Calculated properties

the reaction Ru(Me-amd)2(CO)* → Ru(Me-amd)(CO)* + Me-amd* on Ru(0001) (Me-amd: N,N'-dimethylacetamidinate) was studied in harmonic transition-state theory on optB88-vdW//rev-vdW-DF2 (remark: the same calculation in rev-vdW-DF2 missed its lab check on barriers), where its log10 of the rate constant of the forward reaction in s⁻¹ at 200 °C equals 10.5, its log10 of the rate constant of the forward reaction in s⁻¹ at 300 °C equals 11.3, its log10 of the rate constant of the forward reaction in s⁻¹ at 400 °C equals 11.9 and its log10(k_rev/s⁻¹) at 300 °C, per site at unit coverages equals 5.0.

Within harmonic transition-state theory on RPBE//rev-vdW-DF2, the reaction MoO(Cp)* → MoO* + (Cp)* on Mo(321) is found to have a log10 of the rate constant of the forward reaction in s⁻¹ at 200 °C of 9.7, a log10 of the rate constant of the forward reaction in s⁻¹ at 300 °C of 10.2, a log10 of the rate constant of the forward reaction in s⁻¹ at 400 °C of 10.6 and a log10(k_rev/s⁻¹) at 300 °C, per site at unit coverages of 4.3.

CCHCHCCHO* dissociation into CCHCHC* and HCO* on Ir(111) was studied in harmonic transition-state theory on optB88-vdW//rev-vdW-DF2 (remark: the same calculation in rev-vdW-DF2 missed its lab check on barriers), where its log10 of the rate constant of the forward reaction in s⁻¹ at 200 °C equals 5.5, its log10 of the rate constant of the forward reaction in s⁻¹ at 300 °C equals 6.8, its log10 of the rate constant of the forward reaction in s⁻¹ at 400 °C equals 7.7 and its log10(k_rev/s⁻¹) at 300 °C, per site at unit coverages equals 3.9.

the reaction Rh(C2H4)2(Cp)* → Rh(C2H4)2* + (Cp)* on Rh(111) was studied in harmonic transition-state theory on optB88-vdW//rev-vdW-DF2 (remark: the same calculation in rev-vdW-DF2 missed its lab check on barriers; the path may rise further; only an estimate, as no saddle converged), where its log10 of the rate constant of the forward reaction in s⁻¹ at 200 °C equals 8.3, its log10 of the rate constant of the forward reaction in s⁻¹ at 300 °C equals 9.2, its log10 of the rate constant of the forward reaction in s⁻¹ at 400 °C equals 9.8, its log10(k_rev/s⁻¹) at 300 °C, per site at unit coverages equals -7.6 and its log10 of the reaction probability per gas-surface collision at 300 °C equals 0.0.

Within harmonic transition-state theory on optB88-vdW//rev-vdW-DF2, Si2H6* dissociation to SiH3SiH2* and H* on the Ni/Si-terminated NiSi(111) surface with 2.6 preadsorbed Si atoms per nm² (periodic surface cell of 1.16 square nanometres) (remark: the same calculation in rev-vdW-DF2 missed its lab check on clean surfaces' barriers) is found to have a log10 of the rate constant of the forward reaction in s⁻¹ at 200 °C of 8.3, a log10 of the rate constant of the forward reaction in s⁻¹ at 300 °C of 8.9, a log10 of the rate constant of the forward reaction in s⁻¹ at 400 °C of 9.2, a log10(k_rev/s⁻¹) at 300 °C, per site at unit coverages of 3.2 and a log10 of the reaction probability per gas-surface collision at 300 °C of -2.3.

Within harmonic transition-state theory on rev-vdW-DF2, Ti(C2H5)Br3* → Ti(C2H4)Br3* + H* on the Al-terminated Al3Ti(110) surface (remark: this method missed its lab check on barriers) is found to have a log10 of the rate constant of the forward reaction in s⁻¹ at 200 °C of -1.3, a log10 of the rate constant of the forward reaction in s⁻¹ at 300 °C of 1.1, a log10 of the rate constant of the forward reaction in s⁻¹ at 400 °C of 2.8 and a log10(k_rev/s⁻¹) at 300 °C, per site at unit coverages of 3.6.

CH3CH2CH2CH2* dissociation to CH3CH2CH2CH* + H* at the (111) surface of platinum was studied in harmonic transition-state theory on RPBE//rev-vdW-DF2, where its log10 of the rate constant of the forward reaction in s⁻¹ at 200 °C equals 5.7, its log10 of the rate constant of the forward reaction in s⁻¹ at 300 °C equals 7.0, its log10 of the rate constant of the forward reaction in s⁻¹ at 400 °C equals 7.9 and its log10(k_rev/s⁻¹) at 300 °C, per site at unit coverages equals 6.5.

Within harmonic transition-state theory on optB88-vdW//rev-vdW-DF2, the reaction Al(hfac)(CH3)* → Al(hfac)* + CH3* on Cu(111) (hfac: hexafluoroacetylacetonate) (remark: the same calculation in rev-vdW-DF2 missed its lab check on barriers) is found to have a log10 of the rate constant of the forward reaction in s⁻¹ at 200 °C of 1.2, a log10 of the rate constant of the forward reaction in s⁻¹ at 300 °C of 3.1, a log10 of the rate constant of the forward reaction in s⁻¹ at 400 °C of 4.5 and a log10(k_rev/s⁻¹) at 300 °C, per site at unit coverages of 11.0.

splitting of chemisorbed SiBr2Cl2 into adsorbed SiBr2Cl and a chlorine adatom on Si-terminated C54-type TiSi2(111) was studied in harmonic transition-state theory on r2SCAN+rVV10//rev-vdW-DF2 (remark: the same calculation in rev-vdW-DF2 missed its lab check on barriers), where its log10 of the rate constant of the forward reaction in s⁻¹ at 200 °C equals 5.7, its log10 of the rate constant of the forward reaction in s⁻¹ at 300 °C equals 6.9, its log10 of the rate constant of the forward reaction in s⁻¹ at 400 °C equals 7.7, its log10(k_rev/s⁻¹) at 300 °C, per site at unit coverages equals 0.3 and its log10 of the reaction probability per gas-surface collision at 300 °C equals -6.5.

cleavage of chlorine from surface-bound AlCl4, with AlCl3 and Cl both staying adsorbed, on θ-CuAl2(001) terminated by aluminum was studied in harmonic transition-state theory on rev-vdW-DF2 (remark: this method missed its lab check on barriers), where its log10 of the rate constant of the forward reaction in s⁻¹ at 200 °C equals 10.7, its log10 of the rate constant of the forward reaction in s⁻¹ at 300 °C equals 11.1, its log10 of the rate constant of the forward reaction in s⁻¹ at 400 °C equals 11.3 and its log10(k_rev/s⁻¹) at 300 °C, per site at unit coverages equals 10.0.

the reaction Al(N(CH3)2)(Cp)* → Al(N(CH3)2)* + (Cp)* on Al-terminated RuAl(100) was studied in harmonic transition-state theory on rev-vdW-DF2 (remark: this method missed its lab check on barriers), where its log10 of the rate constant of the forward reaction in s⁻¹ at 200 °C equals 8.1, its log10 of the rate constant of the forward reaction in s⁻¹ at 300 °C equals 8.9, its log10 of the rate constant of the forward reaction in s⁻¹ at 400 °C equals 9.5 and its log10(k_rev/s⁻¹) at 300 °C, per site at unit coverages equals 8.4.

Within harmonic transition-state theory on optB88-vdW//rev-vdW-DF2, fluorine transfer to the surface (MoF6* → MoF5* + F*) on tetragonal MoSi2(112) with Si termination and an initial F adatom density of 9.7 nm⁻² (periodic surface cell of 1.24 square nanometres) (remark: the same calculation in rev-vdW-DF2 missed its lab check on clean surfaces' barriers; the surface itself rearranges; the layer rearranges into a higher form than its reference, and a lower one may exist; an adsorbed state may be short-lived; the barrier may be too high, as the path starts above the reactants' lowest state; may include a further rebuilding of the surface) is found to have a log10 of the rate constant of the forward reaction in s⁻¹ at 200 °C of 9.7, a log10 of the rate constant of the forward reaction in s⁻¹ at 300 °C of 10.2 and a log10 of the rate constant of the forward reaction in s⁻¹ at 400 °C of 10.6.